Simulation summary

Ga2SiO5 (space group Pnma)
functional: TM
calculated bandgap energy: 3.56 eV

AgCuZn4 (space group C2/m), -4.5% biaxial strain in the (100) plane, other dimensions held
functional: r2SCAN+D3(BJ)
calculated bandgap energy: 0.00 eV